First-principles data

* neutral Cl atom interacting with a neutral Os atom in vacuum, lowest-lying state found, measured from the free-atom dissociation limit: scalar-relativistic MP2 (remark: not checked against measurements; lacks spin-orbit coupling, which matters here) pair potential V(r) at r = 1.6 Å 3.778 eV, pair potential V(r) at r = 1.8 Å -1.488 eV, pair potential V(r) at r = 2 Å -3.114 eV
* neutral Nb atom interacting with a neutral In atom in vacuum, lowest-lying state found, measured from the free-atom dissociation limit: scalar-relativistic LDA (remark: not checked against measurements) pair potential V(r) at r = 0.8 Å 576.9 eV, pair potential V(r) at r = 0.9 Å 351.2 eV, pair potential V(r) at r = 1 Å 222.5 eV, pair potential V(r) at r = 1.1 Å 145.4 eV, pair potential V(r) at r = 1.2 Å 96.69 eV, pair potential V(r) at r = 1.3 Å 64.47 eV
* neutral Se atom interacting with a neutral Lu atom in vacuum, lowest-lying state found, measured from the free-atom dissociation limit: scalar-relativistic ωB97M-V (remark: not checked against measurements) pair potential V(r) at r = 1.4 Å 33.07 eV, pair potential V(r) at r = 1.5 Å 20.92 eV, pair potential V(r) at r = 1.6 Å 12.53 eV, pair potential V(r) at r = 1.8 Å 2.546 eV, pair potential V(r) at r = 2 Å -2.131 eV, pair potential V(r) at r = 2.2 Å -4.001 eV
* neutral Si atom interacting with a neutral Sc atom in vacuum, lowest-lying state found, measured from the free-atom dissociation limit: scalar-relativistic PBE0 (remark: not checked against measurements) pair potential V(r) at r = 1 Å 75.08 eV, pair potential V(r) at r = 1.1 Å 47.38 eV, pair potential V(r) at r = 1.2 Å 29.77 eV, pair potential V(r) at r = 1.3 Å 18.82 eV, pair potential V(r) at r = 1.4 Å 11.92 eV, pair potential V(r) at r = 1.5 Å 7.448 eV
* neutral Se atom interacting with a neutral Pb atom in vacuum, lowest-lying state found, measured from the free-atom dissociation limit: scalar-relativistic ωB97M-V (remark: not checked against measurements) pair potential V(r) at r = 0.8 Å 629.2 eV, pair potential V(r) at r = 0.9 Å 386.8 eV, pair potential V(r) at r = 1 Å 240.6 eV
* an isolated pair of neutral Re and Hg atoms, lowest electronic state found, relative to the separate atoms: scalar-relativistic LDA (remark: not checked against measurements; lacks spin-orbit coupling, which matters here) pair potential V(r) at r = 2 Å 4.272 eV, pair potential V(r) at r = 2.2 Å 1.304 eV, pair potential V(r) at r = 2.4 Å 0.093 eV, pair potential V(r) at r = 2.6 Å -0.342 eV, pair potential V(r) at r = 2.8 Å -0.452 eV
* an isolated pair of neutral Sn and Pt atoms, lowest electronic state found, relative to the separate atoms: scalar-relativistic LDA (remark: not checked against measurements; lacks spin-orbit coupling, which matters here) pair potential V(r) at r = 1.8 Å 1.901 eV, pair potential V(r) at r = 2 Å -3.746 eV, pair potential V(r) at r = 2.2 Å -5.592 eV
* neutral Mo atom interacting with a neutral Pd atom in vacuum, lowest-lying state found, measured from the free-atom dissociation limit: scalar-relativistic ωB97M-V (remark: not checked against measurements) pair potential V(r) at r = 0.3 Å 11327.3 eV, pair potential V(r) at r = 0.35 Å 7784.9 eV, pair potential V(r) at r = 0.4 Å 5388.6 eV, pair potential V(r) at r = 0.45 Å 3807.9 eV, pair potential V(r) at r = 0.5 Å 2783.5 eV, pair potential V(r) at r = 0.6 Å 1590.3 eV
* neutral Ta atom interacting with a neutral Re atom in vacuum, lowest-lying state found, measured from the free-atom dissociation limit: scalar-relativistic PBE0 (remark: not checked against measurements) pair potential V(r) at r = 0.45 Å 7235.6 eV, pair potential V(r) at r = 0.5 Å 5082.3 eV, pair potential V(r) at r = 0.6 Å 2569.1 eV, pair potential V(r) at r = 0.7 Å 1381.0 eV, pair potential V(r) at r = 0.8 Å 776.9 eV, pair potential V(r) at r = 0.9 Å 447.9 eV
* neutral I atom interacting with a neutral Hg atom in vacuum, lowest-lying state found, measured from the free-atom dissociation limit: scalar-relativistic ωB97M-V (remark: not checked against measurements) pair potential V(r) at r = 0.4 Å 9014.8 eV, pair potential V(r) at r = 0.45 Å 6318.8 eV, pair potential V(r) at r = 0.5 Å 4588.4 eV, pair potential V(r) at r = 0.6 Å 2582.0 eV, pair potential V(r) at r = 0.7 Å 1501.5 eV, pair potential V(r) at r = 0.8 Å 909.8 eV
* neutral Ar atom interacting with a neutral Hg atom in vacuum, lowest-lying state found, measured from the free-atom dissociation limit: scalar-relativistic LDA (remark: not checked against measurements) pair potential V(r) at r = 0.7 Å 670.6 eV, pair potential V(r) at r = 0.8 Å 402.9 eV, pair potential V(r) at r = 0.9 Å 249.4 eV, pair potential V(r) at r = 1 Å 159.7 eV, pair potential V(r) at r = 1.1 Å 105.2 eV, pair potential V(r) at r = 1.2 Å 70.51 eV
* neutral Ge atom interacting with a neutral Hf atom in vacuum, lowest-lying state found, measured from the free-atom dissociation limit: scalar-relativistic LDA (remark: not checked against measurements; lacks spin-orbit coupling, which matters here) pair potential V(r) at r = 1 Å 171.6 eV, pair potential V(r) at r = 1.1 Å 107.9 eV, pair potential V(r) at r = 1.2 Å 67.87 eV, pair potential V(r) at r = 1.3 Å 42.60 eV, pair potential V(r) at r = 1.4 Å 26.33 eV, pair potential V(r) at r = 1.5 Å 15.78 eV
* neutral Ar atom interacting with a neutral Xe atom in vacuum, lowest-lying state found, measured from the free-atom dissociation limit: scalar-relativistic CCSD(T) (remark: the same calculation in r2SCAN missed its lab check on noble gases' repulsion below 80 eV) pair potential V(r) at r = 0.4 Å 3139.6 eV, pair potential V(r) at r = 0.45 Å 2293.5 eV, pair potential V(r) at r = 0.5 Å 1728.3 eV, pair potential V(r) at r = 0.6 Å 1013.7 eV, pair potential V(r) at r = 0.7 Å 616.7 eV, pair potential V(r) at r = 0.8 Å 401.8 eV
* an isolated pair of neutral F and Ta atoms, lowest electronic state found, relative to the separate atoms: scalar-relativistic ωB97M-V (remark: not checked against measurements) pair potential V(r) at r = 0.2 Å 10263.2 eV, pair potential V(r) at r = 0.25 Å 6286.7 eV, pair potential V(r) at r = 0.3 Å 4065.4 eV, pair potential V(r) at r = 0.35 Å 2698.4 eV, pair potential V(r) at r = 0.4 Å 1852.2 eV, pair potential V(r) at r = 0.45 Å 1312.9 eV
* neutral C atom interacting with a neutral Cs atom in vacuum, lowest-lying state found, measured from the free-atom dissociation limit: scalar-relativistic LDA (remark: not checked against measurements) pair potential V(r) at r = 1.6 Å 2.740 eV, pair potential V(r) at r = 1.8 Å -0.011 eV, pair potential V(r) at r = 2 Å -1.192 eV, pair potential V(r) at r = 2.2 Å -2.223 eV
* an isolated pair of neutral Ar and Rb atoms, lowest electronic state found, relative to the separate atoms: scalar-relativistic Hartree-Fock (remark: not checked against measurements) pair potential V(r) at r = 1.8 Å 12.12 eV, pair potential V(r) at r = 2 Å 6.476 eV, pair potential V(r) at r = 2.2 Å 3.420 eV, pair potential V(r) at r = 2.4 Å 1.806 eV, pair potential V(r) at r = 2.6 Å 0.969 eV, pair potential V(r) at r = 2.8 Å 0.542 eV
* neutral Si atom interacting with a neutral Br atom in vacuum, lowest-lying state found, measured from the free-atom dissociation limit: scalar-relativistic LDA (remark: not checked against measurements) pair potential V(r) at r = 1.1 Å 59.84 eV, pair potential V(r) at r = 1.2 Å 38.78 eV, pair potential V(r) at r = 1.3 Å 24.01 eV, pair potential V(r) at r = 1.4 Å 13.84 eV, pair potential V(r) at r = 1.5 Å 6.972 eV, pair potential V(r) at r = 1.6 Å 2.419 eV
* neutral H atom interacting with a neutral Lu atom in vacuum, lowest-lying state found, measured from the free-atom dissociation limit: scalar-relativistic ωB97M-V (remark: not checked against measurements) pair potential V(r) at r = 1.3 Å 0.082 eV, pair potential V(r) at r = 1.4 Å -1.245 eV, pair potential V(r) at r = 1.5 Å -2.142 eV
* neutral Na atom interacting with a neutral Cu atom in vacuum, lowest-lying state found, measured from the free-atom dissociation limit: scalar-relativistic MP2 (remark: not checked against measurements) pair potential V(r) at r = 1 Å 49.76 eV, pair potential V(r) at r = 1.2 Å 18.62 eV, pair potential V(r) at r = 1.3 Å 11.68 eV, pair potential V(r) at r = 1.4 Å 7.357 eV, pair potential V(r) at r = 1.5 Å 4.561 eV, pair potential V(r) at r = 1.6 Å 2.683 eV
* neutral As atom interacting with a neutral Hg atom in vacuum, lowest-lying state found, measured from the free-atom dissociation limit: scalar-relativistic CCSD(T) (remark: not checked against measurements) pair potential V(r) at r = 0.5 Å 3158.6 eV, pair potential V(r) at r = 0.6 Å 1665.9 eV, pair potential V(r) at r = 0.7 Å 949.8 eV, pair potential V(r) at r = 0.8 Å 574.6 eV, pair potential V(r) at r = 0.9 Å 356.7 eV, pair potential V(r) at r = 1 Å 223.5 eV
* an isolated pair of neutral Li and Cu atoms, lowest electronic state found, relative to the separate atoms: scalar-relativistic Hartree-Fock (remark: not checked against measurements) pair potential V(r) at r = 1.3 Å 5.097 eV, pair potential V(r) at r = 1.4 Å 3.611 eV, pair potential V(r) at r = 1.5 Å 2.539 eV, pair potential V(r) at r = 1.6 Å 1.746 eV, pair potential V(r) at r = 1.8 Å 0.709 eV
* neutral H atom interacting with a second neutral H atom in vacuum, lowest-lying state found, measured from the free-atom dissociation limit: scalar-relativistic CCSD(T) (remark: not checked against measurements) pair potential V(r) at r = 0.05 Å 237.1 eV, pair potential V(r) at r = 0.07 Å 155.4 eV, pair potential V(r) at r = 0.1 Å 94.82 eV, pair potential V(r) at r = 0.125 Å 67.10 eV, pair potential V(r) at r = 0.15 Å 49.05 eV, pair potential V(r) at r = 0.2 Å 27.44 eV
* neutral O atom interacting with a neutral Cl atom in vacuum, lowest-lying state found, measured from the free-atom dissociation limit: scalar-relativistic ωB97M-V (remark: not checked against measurements) pair potential V(r) at r = 0.35 Å 908.2 eV, pair potential V(r) at r = 0.4 Å 651.8 eV, pair potential V(r) at r = 0.45 Å 485.3 eV, pair potential V(r) at r = 0.5 Å 372.5 eV, pair potential V(r) at r = 0.6 Å 225.0 eV, pair potential V(r) at r = 0.7 Å 126.6 eV
* neutral Sb atom interacting with a neutral Cs atom in vacuum, lowest-lying state found, measured from the free-atom dissociation limit: scalar-relativistic ωB97M-V (remark: not checked against measurements) pair potential V(r) at r = 1.4 Å 73.37 eV, pair potential V(r) at r = 1.5 Å 51.72 eV, pair potential V(r) at r = 1.6 Å 36.32 eV, pair potential V(r) at r = 1.8 Å 17.58 eV, pair potential V(r) at r = 2 Å 8.234 eV, pair potential V(r) at r = 2.2 Å 3.648 eV